Relaxed structures from a DFT study of these cases:
- an O vacancy with added S near the interface of amorphous HfO2 on amorphous In2O3
- an O vacancy near the interface of amorphous HfO2 on amorphous In2O3

They can include metastable forms and reference structures, such as a clean host or a free molecule. Learned potentials proposed many of the starting structures, and made any amorphous part.

A periodic cell (Hf40In52O157S, charge +2), relaxed in r2SCAN:
250
Lattice="11 0 0 0 11 0 0 0 26.2338" pbc="T T T"
O 10.918 9.501 0.014
Hf 5.386 5.494 0.077
Hf 7.76 8.241 0.243
O 10.997 4.564 0.344
O 9.545 7.208 0.307
O 5.863 9.525 0.255
O 1.084 0.877 0.525
O 3.831 6.537 0.638
In 9.83 0.223 0.693
In 1.748 5.721 0.744
O 7.696 0.933 0.819
O 2.737 3.715 0.943
O 2.824 9.756 1.105
In 5.711 0.418 1.418
In 0.736 2.904 1.363
In 4.361 8.39 1.453
O 3.803 1.361 1.6
O 8.725 9.421 1.712
O 5.707 4.664 1.845
O 9.883 1.973 1.933
O 6.604 7.578 1.882
In 10.718 8.375 1.947
In 7.93 2.897 2.001
O 1.507 7.332 2.146
In 2.127 0.211 2.435
In 4.225 3.261 2.584
O 8.488 4.829 2.636
O 6.069 2.128 2.765
O 1.073 4.743 2.776
O 0.245 10.195 3.043
In 6.792 5.918 3.146
O 1.288 1.954 3.239
In 7.435 9.114 3.349
O 5.667 10.287 3.257
O 4.248 7.802 3.468
In 10.261 5.324 3.564
In 2.461 6.632 3.822
O 10.199 7.469 3.86
In 10.272 1.543 3.998
O 3.584 4.828 3.989
O 8.282 2.236 4.187
In 6.47 1.001 4.542
In 1.796 3.599 4.521
O 2.611 10.678 4.535
O 3.743 2.395 4.603
O 7.397 7.449 4.582
O 10.675 3.481 4.837
O 7.966 10.478 4.834
In 4.239 9.327 4.911
O 6.351 4.974 4.959
In 0.796 9.609 4.995
O 2.328 8.147 5.425
O 9.249 5.396 5.512
O 1.359 5.602 5.497
O 10.613 0.413 5.706
In 8.066 3.72 5.682
In 4.715 3.889 5.713
In 9.284 7.391 5.83
O 5.034 0.114 5.996
In 3.073 1.044 6.129
O 6.442 2.516 6.134
In 6.255 6.752 6.234
O 10.554 8.884 6.549
O 1.631 2.656 6.59
O 4.942 8.316 6.65
In 8.909 10.317 6.656
In 10.851 4.611 6.752
O 4.306 5.579 6.983
In 2.472 6.705 6.987
O 7.818 8.167 7.237
O 9.488 2.979 7.388
In 0.183 1.452 7.515
O 4.136 2.548 7.473
O 7.18 5.346 7.577
O 1.829 10.924 7.642
In 5.844 1.311 7.721
O 10.001 6.291 7.974
O 7.37 10.808 7.975
O 1.487 4.972 8.118
In 5.913 9.263 8.25
O 10.049 10.964 8.465
In 2.669 3.408 8.628
In 0.404 9.248 8.591
O 1.663 7.612 8.655
In 5.469 5.29 8.784
O 4.596 10.926 8.95
In 8.255 6.932 8.999
In 8.526 3.224 9.237
O 6.023 7.31 9.25
O 1.272 2.051 9.45
O 6.726 2.039 9.472
In 0.426 6.038 9.541
In 2.591 0.301 9.634
O 9.611 8.608 9.707
O 4.031 4.399 9.876
O 10.17 4.365 10.011
O 7.211 4.751 10.033
In 8.559 10.692 9.961
O 6.594 9.789 10.383
O 1.443 9.811 10.476
O 9.241 1.769 10.713
In 5.55 0.739 10.751
In 0.145 2.886 11.116
O 3.582 1.226 11.258
O 7.976 7.066 11.325
In 5.967 7.907 11.282
O 0.607 6.948 11.422
O 3.913 7.149 11.388
S 6.671 4.308 11.529
O 1.73 4.363 11.605
In 3.704 5.133 11.828
In 9.784 8.168 11.798
In 2.16 8.379 11.8
O 8.968 10.157 12.028
O 6.689 0.872 12.421
In 8.109 2.396 12.445
O 0.802 1.655 12.761
O 9.909 3.929 12.873
In 2.921 2.213 13.019
In 0.425 5.42 12.999
O 4.395 3.651 13.132
In 8.202 5.544 13.063
O 5.892 8.649 13.198
O 0.277 9.021 13.25
In 10.451 10.92 13.332
In 7.28 10.151 13.436
O 9.732 6.843 13.487
O 3.165 8.974 13.494
O 9.248 1.539 14
O 7.131 3.341 14.159
O 4.128 6.016 14.233
O 1.497 3.913 14.296
O 3.617 0.983 14.558
O 6.902 5.896 14.624
Hf 0.068 2.59 14.696
O 0.938 6.467 14.738
O 8.852 9.322 14.741
Hf 4.541 8.051 14.755
In 2.26 10.361 14.758
Hf 5.391 4.287 14.853
O 0.512 0.489 15.119
O 6.924 0.341 15.193
Hf 10.536 8.005 15.163
Hf 2.501 5.485 15.585
Hf 7.928 2.193 15.686
O 9.619 3.631 15.661
O 6.229 8.366 15.799
O 1.259 8.822 15.754
O 3.598 3.787 15.912
O 3.907 9.727 16.015
Hf 4.911 0.591 16.192
O 5.909 2.582 16.3
O 9.31 6.527 16.293
O 3.388 7.174 16.358
Hf 7.204 6.804 16.472
O 9.166 0.844 16.6
O 0.855 2.388 16.613
Hf 8.128 10.079 16.571
O 5.71 5.343 16.711
O 10.127 9.456 16.991
Hf 9.399 4.723 17.339
Hf 0.104 0.658 17.438
O 1.774 5.02 17.386
O 8.043 3.206 17.535
Hf 2.301 8.481 17.456
O 6.234 10.658 17.47
O 3.664 1.135 17.615
Hf 2.562 3.056 17.663
O 7.882 8.342 17.76
O 1.593 10.361 17.909
Hf 6.244 3.977 18.033
O 0.685 7.451 18.151
O 7.669 5.601 18.257
O 4.395 3.418 18.54
O 10.633 4.413 18.798
O 8.458 10.366 18.821
O 1.513 1.619 18.948
Hf 9.95 8.575 18.855
O 10.108 1.488 19.05
Hf 6.558 9.639 19.145
O 3.231 8.987 19.247
Hf 2.951 0.103 19.41
Hf 1.229 5.782 19.41
O 5.858 7.791 19.426
O 2.133 3.838 19.633
O 3.168 6.233 19.585
O 9.075 7.137 19.915
O 4.989 10.72 19.903
Hf 0.249 2.872 20.147
O 6.13 4.452 20.091
Hf 7.156 6.369 20.268
O 10.506 9.852 20.268
Hf 8.936 0.567 20.439
Hf 4.091 3.614 20.512
O 7.207 1.758 20.583
Hf 4.052 7.594 20.587
O 0.527 7.379 20.678
O 3.658 1.658 20.803
O 7.192 10.191 21.063
O 0.314 4.872 21.189
O 1.944 10.681 21.21
O 9.582 2.446 21.337
O 8.45 5.088 21.314
Hf 5.644 0.732 21.561
O 5.509 6.609 21.621
Hf 7.479 3.432 21.834
Hf 0.866 9.044 21.772
O 3.207 4.695 21.937
Hf 9.906 6.494 21.87
O 1.084 2.405 21.99
O 7.83 7.56 21.993
O 5.385 2.821 22.137
O 2.796 7.962 22.111
O 9.332 0.078 22.375
O 10.031 8.488 22.667
O 4.265 10.849 22.711
Hf 2.49 1.014 22.812
Hf 8.056 9.523 22.893
Hf 1.321 4.397 23.032
O 6.522 4.72 23.237
Hf 10.235 1.718 23.305
O 0.551 6.376 23.285
O 6.777 0.262 23.489
O 8.217 2.667 23.487
Hf 4.462 4.351 23.541
Hf 6.653 6.724 23.475
O 6.212 8.75 23.694
O 0.829 0.52 23.814
O 2.977 2.794 23.773
O 9.055 6.282 23.92
O 1.19 8.96 23.858
O 10.735 3.606 23.983
Hf 2.665 7.269 24.098
O 4.708 6.325 24.197
O 2.563 5.203 24.43
Hf 5.062 10.263 24.542
Hf 10.492 7.851 24.731
O 3.167 0.408 24.83
O 8.626 9.044 24.817
O 3.559 8.88 24.954
O 9.362 1.049 25.051
Hf 7.444 1.734 25.113
In 9.395 4.716 25.308
O 4.962 3.777 25.42
O 5.499 1.094 25.569
O 6.914 6.586 25.595
O 1.289 7.294 25.641
Hf 1.795 10.101 25.557
In 3.513 2.214 25.849
O 7.873 3.523 26.108

A periodic cell (Hf40In52O157S, charge +2), relaxed in r2SCAN:
250
Lattice="11 0 0 0 11 0 0 0 26.2338" pbc="T T T"
O 10.856 9.453 0.029
Hf 5.633 5.385 0.314
O 9.53 7.101 0.28
Hf 7.723 8.082 0.255
O 5.81 9.387 0.299
O 10.997 4.511 0.42
In 1.826 5.611 0.497
O 3.921 6.311 0.523
In 9.836 0.198 0.635
O 1.056 0.814 0.551
O 7.735 0.802 0.759
O 2.741 3.603 1.007
O 2.713 9.644 1.094
In 4.199 8.219 1.26
In 5.742 0.249 1.43
In 0.764 2.852 1.415
O 3.806 1.209 1.626
O 6.551 7.047 1.622
O 8.639 9.214 1.775
O 9.914 1.905 1.939
In 10.736 8.263 1.899
In 7.933 2.763 2.012
O 1.509 7.151 2.01
O 5.681 4.462 2.069
In 2.109 0.125 2.421
O 6.121 1.915 2.693
In 4.237 3.031 2.704
O 8.448 4.69 2.689
O 1.075 4.653 2.901
O 0.205 10.142 3.063
O 1.355 1.882 3.303
In 6.773 5.785 3.295
O 4.198 7.574 3.267
O 5.67 10.142 3.34
In 10.219 5.238 3.541
In 7.521 9.1 3.493
In 2.407 6.414 3.717
O 10.24 7.385 3.837
In 10.288 1.368 3.975
O 8.269 2.024 4.127
O 3.565 4.551 4.182
O 7.34 7.369 4.548
O 2.659 10.605 4.534
In 6.345 0.949 4.619
In 1.702 3.515 4.618
O 4.282 2.076 4.692
In 4.197 9.119 4.689
O 10.558 3.322 4.906
In 0.823 9.556 4.994
O 7.903 10.444 4.995
O 6.471 4.893 5.221
O 2.3 8.015 5.251
O 9.211 5.314 5.476
O 1.368 5.527 5.541
In 8.319 3.458 5.63
O 10.626 0.379 5.762
In 9.446 7.298 5.837
In 4.819 3.784 5.872
In 3.16 0.948 6.166
O 5.055 10.896 6.25
O 6.63 2.411 6.258
In 6.364 6.662 6.377
O 4.851 8.108 6.41
O 1.73 2.555 6.518
O 10.61 8.884 6.564
In 10.89 4.613 6.821
In 8.931 10.268 6.766
In 2.622 6.662 6.907
O 7.884 8.041 7.103
O 4.459 5.518 7.2
In 0.19 1.478 7.547
O 4.177 2.501 7.539
O 9.554 3.047 7.542
O 1.872 10.947 7.68
O 10.075 6.3 7.775
In 5.935 1.349 7.874
In 5.557 9.451 7.866
O 7.327 10.657 8.081
O 1.556 4.994 8.18
O 7.28 5.348 8.43
O 1.926 7.684 8.542
In 0.629 9.342 8.536
O 10.031 10.96 8.544
In 2.818 3.511 8.74
In 8.432 7.161 8.948
O 4.648 0.025 9.083
O 5.895 7.786 9.073
In 5.328 5.783 9.208
In 8.468 3.708 9.345
O 1.32 2.14 9.386
In 0.481 6.312 9.467
O 6.965 1.983 9.55
O 10.274 8.174 9.622
In 2.66 0.419 9.681
In 8.398 0.249 9.977
O 4.194 4.337 10.044
O 10.235 4.698 10.139
O 1.605 9.855 10.457
O 9.322 2.132 10.72
O 8.043 7.753 10.881
In 5.521 1.153 10.985
In 0.231 3.039 11.019
O 6.592 10.309 10.955
O 4.091 7.159 11.142
O 7.242 4.085 11.151
In 6.029 8.268 11.155
O 3.522 1.467 11.271
O 0.85 6.96 11.5
In 2.404 8.356 11.627
In 9.894 8.338 11.689
O 1.878 4.268 11.753
S 6.58 5.447 11.812
O 9.141 10.385 11.8
In 3.855 5.193 11.996
In 8.239 2.78 12.501
O 6.741 1.374 12.61
O 0.711 1.796 12.736
In 0.425 5.518 12.969
In 2.795 2.419 13.054
O 9.879 4.112 13.124
O 4.493 3.568 13.22
O 5.973 8.727 13.191
O 0.291 9.167 13.23
In 7.273 10.398 13.166
In 10.401 0.062 13.307
O 9.653 7.019 13.364
O 3.241 8.904 13.415
In 8.224 5.646 13.919
O 9.196 1.665 14.027
O 3.824 6.021 14.076
O 1.457 4.007 14.334
O 7.277 3.744 14.369
O 3.553 1.043 14.492
O 8.838 9.57 14.508
In 2.292 10.377 14.57
Hf 0.032 2.669 14.694
Hf 4.698 8.026 14.664
O 6.285 6.252 14.76
Hf 5.279 4.332 14.914
O 0.7 6.482 14.867
Hf 10.544 8.226 14.974
O 6.857 0.359 15.142
O 0.515 0.565 15.081
Hf 2.376 5.561 15.583
Hf 7.885 2.149 15.69
O 1.284 8.933 15.652
O 9.608 3.564 15.794
O 3.516 3.861 15.943
O 6.339 8.556 15.852
O 3.955 9.73 15.867
Hf 4.868 0.577 16.123
O 8.768 6.238 16.054
O 5.846 2.592 16.228
O 3.407 7.198 16.313
Hf 8.028 9.99 16.425
O 9.123 0.773 16.57
O 0.867 2.446 16.61
Hf 6.914 6.85 16.723
O 9.967 9.177 16.78
O 5.582 5.264 16.891
Hf 0.077 0.761 17.39
Hf 9.249 4.668 17.393
O 1.749 5.053 17.421
Hf 2.244 8.512 17.353
O 6.225 10.735 17.479
O 3.588 1.072 17.565
O 7.971 3.118 17.588
Hf 2.537 3.104 17.668
O 7.865 8.325 17.819
O 1.388 10.342 17.942
Hf 6.183 3.881 18.116
O 0.659 7.463 18.084
O 7.596 5.538 18.369
O 4.364 3.268 18.604
O 10.587 4.439 18.793
Hf 9.906 8.593 18.812
O 8.492 10.356 18.773
O 1.49 1.659 18.942
O 10.072 1.531 19.027
O 3.196 9.043 19.096
Hf 6.567 9.654 19.101
O 5.829 7.767 19.24
Hf 2.903 0.125 19.365
Hf 1.195 5.808 19.375
O 3.121 6.281 19.573
O 2.112 3.873 19.656
O 9.03 7.183 19.91
O 4.943 10.637 19.945
Hf 0.215 2.901 20.138
O 6.041 4.427 20.155
Hf 7.11 6.377 20.284
O 10.451 9.871 20.267
Hf 8.937 0.546 20.42
Hf 4.01 7.702 20.463
O 7.175 1.746 20.588
Hf 4.049 3.587 20.567
O 0.469 7.399 20.613
O 3.636 1.624 20.815
O 7.199 10.171 21.041
O 0.264 4.869 21.191
O 1.902 10.7 21.189
O 9.568 2.428 21.338
O 8.421 5.07 21.268
O 5.453 6.735 21.495
Hf 5.623 0.703 21.56
Hf 0.819 9.061 21.724
Hf 7.421 3.435 21.832
Hf 9.889 6.476 21.838
O 1.075 2.42 21.99
O 3.178 4.682 21.995
O 7.8 7.512 22.031
O 2.763 8.049 22.007
O 5.346 2.772 22.186
O 9.306 0.074 22.383
O 9.996 8.471 22.646
O 4.236 10.851 22.739
Hf 2.466 1.011 22.813
Hf 8.049 9.502 22.891
Hf 1.3 4.39 23.022
O 6.423 4.768 23.144
O 0.672 6.424 23.171
Hf 10.22 1.734 23.283
Hf 6.433 6.783 23.401
O 6.762 0.273 23.503
O 8.184 2.716 23.505
Hf 4.421 4.338 23.623
O 6.149 8.803 23.642
O 0.806 0.54 23.823
O 2.974 2.765 23.819
O 1.146 8.993 23.809
O 9.258 6.21 23.911
O 10.74 3.6 24.01
O 4.524 6.388 23.954
Hf 2.598 7.265 23.967
O 2.477 5.174 24.519
Hf 5.013 10.255 24.542
Hf 10.461 7.811 24.686
O 8.568 8.956 24.814
O 3.138 0.379 24.867
O 3.511 8.844 24.947
O 9.352 1.072 25.026
Hf 7.426 1.706 25.094
In 9.401 4.688 25.353
O 6.899 6.511 25.403
O 4.998 3.797 25.489
Hf 1.745 10.062 25.525
O 5.495 1.04 25.617
O 1.27 7.317 25.584
In 3.557 2.172 25.888
O 7.815 3.528 26.156

A periodic cell (Hf40In52O157S, charge +2), relaxed in r2SCAN:
250
Lattice="11 0 0 0 11 0 0 0 26.2338" pbc="T T T"
Hf 5.466 5.392 0.151
O 9.537 7.179 0.297
Hf 7.748 8.187 0.266
O 5.83 9.47 0.28
O 10.96 4.516 0.358
O 1.052 0.878 0.52
In 1.748 5.639 0.616
O 3.851 6.397 0.591
In 9.799 0.197 0.704
O 7.673 0.916 0.823
O 2.724 3.654 0.974
O 2.719 9.751 1.08
In 4.208 8.334 1.232
In 5.705 0.362 1.446
In 0.708 2.88 1.397
O 3.797 1.308 1.63
O 8.713 9.416 1.713
O 6.72 7.469 1.911
In 10.701 8.328 1.915
O 9.859 1.93 1.97
In 7.906 2.84 2.034
O 5.701 4.609 1.951
O 1.471 7.254 2.021
In 2.081 0.198 2.424
In 4.214 3.192 2.656
O 8.474 4.758 2.661
O 6.063 2.054 2.813
O 1.08 4.701 2.805
O 0.205 10.174 3.031
In 6.814 5.854 3.249
O 4.174 7.771 3.249
O 1.272 1.929 3.266
O 5.683 10.259 3.314
In 7.455 9.057 3.37
In 10.25 5.261 3.586
In 2.425 6.551 3.685
O 10.176 7.422 3.836
In 10.257 1.49 4.035
O 3.58 4.804 4.079
O 8.27 2.17 4.246
O 2.575 10.704 4.549
In 6.472 0.926 4.613
In 1.778 3.554 4.567
O 7.388 7.408 4.619
O 3.773 2.38 4.676
In 4.156 9.292 4.675
O 10.645 3.421 4.871
O 7.961 10.402 4.905
In 0.752 9.607 4.975
O 6.36 4.99 5.167
O 2.26 8.106 5.227
O 1.24 5.583 5.439
O 9.168 5.335 5.491
O 10.6 0.396 5.778
In 8.094 3.604 5.79
In 4.698 3.912 5.834
In 9.341 7.338 5.83
O 4.993 0.015 6.105
O 6.409 2.429 6.138
In 3.089 1.036 6.19
In 6.232 6.803 6.286
O 4.84 8.293 6.388
O 1.633 2.646 6.618
O 10.607 8.856 6.58
In 10.82 4.571 6.763
In 2.368 6.719 6.819
In 8.905 10.282 6.752
O 4.223 5.683 7.082
O 7.867 8.246 7.151
O 4.12 2.615 7.526
In 0.154 1.468 7.598
O 9.562 2.981 7.562
O 1.858 10.968 7.715
In 5.586 9.664 7.756
O 7.236 4.405 7.918
O 9.853 6.205 7.88
In 5.912 1.604 7.954
O 7.311 10.891 8.026
O 1.427 5.043 8.113
O 6.838 5.787 8.178
O 1.847 7.667 8.561
In 0.599 9.359 8.559
O 10.004 10.926 8.578
In 2.661 3.53 8.672
O 4.657 0.151 9.037
In 8.328 7.288 8.968
O 5.806 7.987 9.039
In 4.779 6.167 9.096
In 8.606 3.684 9.434
O 1.302 2.108 9.459
In 0.373 6.288 9.457
O 10.173 8.195 9.645
In 2.678 0.429 9.718
O 6.946 2.064 9.674
O 4.027 4.493 9.94
In 8.386 0.318 10.009
O 10.32 4.641 10.259
O 1.633 9.827 10.463
O 9.315 2.109 10.778
O 7.891 7.678 11.009
O 6.556 10.393 11.002
In 5.539 1.288 11.089
O 4.07 7.151 11.068
In 5.842 8.465 11.068
In 0.263 2.913 11.174
O 3.542 1.468 11.325
S 6.993 4.751 11.328
O 0.835 6.927 11.478
In 9.956 8.352 11.699
O 1.88 4.225 11.812
In 2.302 8.368 11.764
O 9.141 10.336 11.814
In 3.776 5.159 11.959
O 6.847 1.395 12.637
In 8.251 2.94 12.614
O 0.859 1.558 12.792
In 0.32 5.456 12.918
In 7.56 6.578 12.933
O 10.209 3.744 13.001
In 2.864 2.396 13.14
O 4.581 3.604 13.149
O 6.206 8.461 13.128
O 0.375 9.074 13.221
In 7.331 10.401 13.179
O 9.57 6.967 13.287
O 3.413 8.976 13.385
In 10.426 10.955 13.376
O 9.234 1.576 14.039
O 3.795 6.071 13.964
O 7.296 3.593 14.443
O 1.577 3.858 14.363
O 3.627 0.97 14.53
O 8.899 9.464 14.525
O 6.344 6.17 14.591
In 2.3 10.319 14.636
Hf 0.097 2.562 14.68
Hf 4.678 7.95 14.712
O 0.724 6.36 14.77
Hf 5.429 4.22 14.898
O 6.901 0.276 15.139
Hf 10.507 8.035 15.069
O 0.542 0.453 15.163
Hf 2.426 5.46 15.515
O 1.296 8.773 15.647
Hf 7.954 2.103 15.71
O 9.697 3.515 15.763
O 6.382 8.462 15.766
O 3.622 3.821 15.924
O 3.934 9.653 15.95
Hf 4.916 0.541 16.161
O 9.087 6.409 16.157
O 5.902 2.497 16.301
O 3.481 7.113 16.271
Hf 8.071 9.951 16.455
O 9.176 0.697 16.602
O 0.928 2.381 16.629
Hf 7.14 6.782 16.566
O 5.757 5.238 16.768
O 9.995 9.105 16.825
Hf 9.369 4.672 17.325
Hf 0.14 0.708 17.412
O 1.802 5.017 17.375
Hf 2.34 8.465 17.352
O 6.264 10.657 17.466
O 3.641 1.06 17.588
O 8.061 3.122 17.573
Hf 2.595 3.059 17.655
O 7.795 8.283 17.81
O 1.494 10.291 17.896
Hf 6.276 3.882 18.089
O 0.738 7.427 18.098
O 7.667 5.542 18.317
O 4.425 3.313 18.568
O 10.641 4.412 18.772
Hf 9.973 8.542 18.841
O 8.528 10.284 18.793
O 10.103 1.496 19.035
O 1.524 1.595 18.958
Hf 6.591 9.616 19.124
O 3.228 8.96 19.165
Hf 2.942 0.071 19.38
Hf 1.246 5.77 19.365
O 5.845 7.775 19.414
O 2.144 3.822 19.623
O 3.189 6.193 19.598
O 9.072 7.143 19.912
O 4.979 10.667 19.903
Hf 0.246 2.867 20.133
O 6.114 4.42 20.127
Hf 7.143 6.353 20.277
O 10.52 9.843 20.261
Hf 8.957 0.529 20.416
Hf 4.086 3.587 20.526
O 7.208 1.734 20.571
O 0.513 7.371 20.621
Hf 4.048 7.6 20.55
O 3.66 1.622 20.803
O 7.209 10.177 21.044
O 0.31 4.853 21.171
O 1.951 10.653 21.203
O 9.584 2.419 21.337
O 8.446 5.065 21.306
Hf 5.638 0.702 21.54
O 5.491 6.607 21.602
Hf 0.86 9.022 21.744
Hf 7.469 3.41 21.83
Hf 9.91 6.467 21.849
O 1.086 2.388 21.982
O 3.201 4.665 21.962
O 7.816 7.529 22.001
O 5.379 2.785 22.149
O 2.792 7.96 22.083
O 9.329 0.057 22.371
O 10.023 8.463 22.648
O 4.264 10.826 22.712
Hf 2.489 0.996 22.797
Hf 8.052 9.498 22.889
Hf 1.312 4.374 23.016
O 6.501 4.705 23.234
O 0.584 6.373 23.229
Hf 10.222 1.701 23.301
O 6.771 0.245 23.498
O 8.209 2.662 23.497
Hf 6.593 6.717 23.462
Hf 4.448 4.322 23.566
O 6.183 8.743 23.674
O 0.825 0.514 23.821
O 2.974 2.763 23.789
O 1.184 8.954 23.831
O 9.097 6.249 23.918
O 10.729 3.59 23.976
O 4.661 6.309 24.148
Hf 2.649 7.243 24.058
O 2.521 5.172 24.463
Hf 5.048 10.25 24.533
Hf 10.472 7.825 24.707
O 3.162 0.378 24.823
O 8.598 9 24.806
O 3.543 8.833 25
O 9.342 1.042 25.059
Hf 7.422 1.714 25.113
In 9.369 4.673 25.299
O 4.959 3.738 25.448
Hf 1.734 10.111 25.515
O 5.486 1.05 25.591
O 6.887 6.562 25.573
O 1.266 7.266 25.594
In 3.495 2.171 25.871
O 7.812 3.526 26.125
O 10.882 9.485 26.226

A periodic cell (Hf40In52O157S, charge +1, net moment 1 μB), relaxed in r2SCAN:
250
Lattice="11 0 0 0 11 0 0 0 26.2338" pbc="T T T"
O 10.906 9.495 0.018
Hf 7.74 8.207 0.205
O 5.885 9.49 0.229
Hf 5.567 5.475 0.314
O 9.541 7.172 0.259
O 0.031 4.59 0.368
In 1.835 5.727 0.539
In 9.864 0.251 0.599
O 1.097 0.807 0.587
O 3.928 6.5 0.606
O 7.747 0.907 0.727
O 2.738 3.688 1.001
O 2.858 9.621 1.159
In 5.758 0.341 1.379
In 0.774 2.925 1.411
In 4.455 8.323 1.535
O 3.792 1.252 1.588
O 8.687 9.378 1.675
O 6.57 7.319 1.774
O 9.927 1.998 1.876
In 10.693 8.315 1.914
In 7.935 2.839 2.009
O 5.584 4.636 2.105
O 1.459 7.196 2.121
In 2.154 0.111 2.472
O 6.097 2.019 2.645
In 4.196 3.056 2.674
O 0.938 4.691 2.9
O 0.238 10.126 3.084
O 8.182 4.641 3.172
O 5.65 10.072 3.165
O 1.36 1.903 3.289
In 7.532 9.032 3.353
In 6.387 5.985 3.509
O 4.315 7.412 3.506
In 10.119 5.366 3.642
In 2.367 6.381 3.781
O 9.871 7.47 3.755
In 10.3 1.391 3.901
O 8.257 1.872 4.039
O 3.46 4.475 4.151
In 6.315 0.857 4.524
O 2.699 10.448 4.521
O 4.289 1.938 4.614
In 1.549 3.543 4.637
O 7.082 7.56 4.701
O 10.391 3.393 4.819
O 7.862 10.342 4.937
In 4.266 8.959 4.982
In 0.796 9.487 5.04
In 8.151 3.586 5.287
O 2.276 7.95 5.334
O 6.282 4.989 5.413
O 1.189 5.531 5.521
O 10.759 0.391 5.662
O 9.122 5.432 5.667
In 4.707 3.646 5.795
In 8.872 7.447 5.851
In 3.18 0.797 6.124
O 6.633 2.368 6.125
O 5.117 10.671 6.161
O 1.817 2.474 6.409
O 10.315 8.833 6.476
In 9.028 10.576 6.59
In 10.673 4.69 6.892
O 4.657 7.948 6.887
In 2.481 6.573 6.993
O 4.07 5.133 7.226
In 5.926 6.23 7.163
O 9.666 2.838 7.405
In 0.353 1.449 7.529
O 4.175 2.314 7.459
O 7.437 7.751 7.515
O 1.873 10.807 7.612
In 5.954 1.316 7.773
In 5.842 9.323 7.995
O 7.45 10.824 7.968
O 1.437 4.822 8.091
O 10.059 6.343 8.1
O 7.377 4.821 8.416
O 10.14 10.938 8.424
In 2.874 3.482 8.583
O 1.583 7.526 8.557
In 0.304 9.108 8.623
O 4.592 10.916 8.932
In 8.594 3.179 9.179
In 8.359 6.736 9.178
O 1.401 2.058 9.381
O 5.863 6.545 9.458
O 6.569 2.221 9.572
In 0.556 5.891 9.642
In 2.533 0.216 9.654
O 9.466 8.632 9.708
In 8.609 10.623 9.916
O 10.102 4.329 9.981
In 5.974 4.373 9.97
O 4.022 4.017 10.222
O 6.592 9.649 10.169
S 3.816 7.314 10.547
O 1.318 9.771 10.482
O 9.212 1.673 10.634
In 5.468 0.551 10.747
In 0.16 2.875 11.047
In 6.098 7.91 11.235
O 3.543 1.049 11.334
O 1.488 4.553 11.259
O 7.957 6.906 11.314
O 0.354 7.067 11.319
O 7.446 4.166 11.418
In 9.655 8.175 11.836
In 3.389 5.223 11.92
O 8.898 10.154 12.029
In 1.91 8.413 12.05
In 8.004 2.36 12.318
O 6.625 0.815 12.36
O 0.815 1.647 12.673
O 10.03 3.951 12.898
In 3.008 2.241 12.997
In 8.251 5.33 13.037
In 0.404 5.579 12.998
O 4.421 3.791 13.063
O 5.92 8.672 13.125
O 2.284 6.504 13.221
O 0.199 9.034 13.264
In 10.422 10.953 13.319
O 3.241 9.229 13.435
O 9.652 6.858 13.507
In 7.267 10.174 13.49
O 9.23 1.593 13.9
O 7.16 3.36 14.059
O 1.623 3.873 14.061
O 4.481 6.141 14.347
Hf 0.086 2.699 14.548
O 3.669 1.1 14.594
O 7.093 5.838 14.676
Hf 4.544 8.178 14.702
O 8.838 9.39 14.74
Hf 5.443 4.385 14.819
In 2.278 10.499 14.771
O 0.512 0.603 15.071
O 6.936 0.421 15.182
O 0.574 6.24 15.164
Hf 10.499 7.986 15.222
Hf 2.514 5.632 15.37
Hf 7.963 2.272 15.627
O 9.631 3.693 15.584
O 1.251 8.881 15.645
O 6.24 8.457 15.724
O 3.604 3.936 15.838
O 3.897 9.832 16.049
Hf 4.944 0.694 16.205
O 3.337 7.295 16.229
O 5.947 2.663 16.279
O 9.225 6.65 16.373
O 0.892 2.546 16.524
Hf 7.164 6.877 16.47
O 9.198 0.918 16.561
Hf 8.155 10.152 16.564
O 5.723 5.402 16.731
O 10.113 9.454 16.962
Hf 9.435 4.81 17.25
O 1.895 5.165 17.341
Hf 0.142 0.849 17.377
Hf 2.297 8.604 17.36
O 8.085 3.294 17.476
O 6.267 10.759 17.476
O 3.71 1.241 17.625
Hf 2.591 3.252 17.584
O 7.833 8.441 17.761
O 1.583 10.496 17.811
Hf 6.283 4.04 18.024
O 0.706 7.564 18.107
O 7.683 5.659 18.267
O 4.41 3.534 18.523
O 10.672 4.519 18.728
O 8.499 10.448 18.81
O 1.524 1.757 18.887
Hf 9.982 8.665 18.853
O 10.118 1.604 19.023
Hf 6.591 9.716 19.128
O 3.197 9.097 19.168
Hf 2.956 0.223 19.348
Hf 1.26 5.89 19.325
O 5.856 7.876 19.361
O 2.149 3.958 19.617
O 3.193 6.319 19.599
O 9.065 7.252 19.912
O 4.978 10.754 19.91
Hf 0.267 2.991 20.107
O 6.144 4.515 20.099
Hf 7.162 6.449 20.227
O 10.531 9.97 20.257
Hf 8.964 0.657 20.418
Hf 4.096 3.725 20.498
Hf 4.059 7.741 20.511
O 7.218 1.842 20.579
O 0.515 7.494 20.613
O 3.699 1.755 20.748
O 7.206 10.276 21.054
O 0.31 4.973 21.158
O 1.962 10.797 21.182
O 9.604 2.538 21.319
O 8.452 5.174 21.29
Hf 5.638 0.821 21.527
O 5.503 6.72 21.531
Hf 0.88 9.152 21.736
Hf 7.464 3.529 21.822
Hf 9.921 6.577 21.827
O 1.125 2.526 21.961
O 3.216 4.757 21.987
O 7.826 7.626 22.003
O 2.803 8.107 22.039
O 5.386 2.891 22.149
O 9.329 0.17 22.362
O 10.04 8.57 22.639
O 4.277 10.97 22.726
Hf 2.477 1.093 22.814
Hf 8.069 9.594 22.874
Hf 1.331 4.487 23.001
O 6.487 4.812 23.211
O 0.661 6.5 23.209
Hf 10.245 1.828 23.264
Hf 6.526 6.828 23.402
O 6.806 0.351 23.514
O 8.218 2.803 23.501
Hf 4.462 4.41 23.605
O 6.196 8.858 23.641
O 0.809 0.635 23.763
O 3.016 2.835 23.821
O 1.191 9.071 23.823
O 9.207 6.327 23.895
O 10.761 3.701 23.973
O 4.598 6.444 24
Hf 2.662 7.336 23.991
O 2.51 5.258 24.51
Hf 5.05 10.325 24.524
Hf 10.502 7.909 24.68
O 8.62 9.061 24.804
O 3.131 0.416 24.871
O 3.575 8.917 24.897
O 9.383 1.161 25.011
Hf 7.448 1.79 25.081
In 9.421 4.784 25.319
O 4.98 3.893 25.512
O 6.889 6.603 25.48
O 5.495 1.148 25.579
O 1.336 7.434 25.612
Hf 1.846 10.03 25.616
In 3.541 2.229 25.873
O 7.85 3.634 26.185
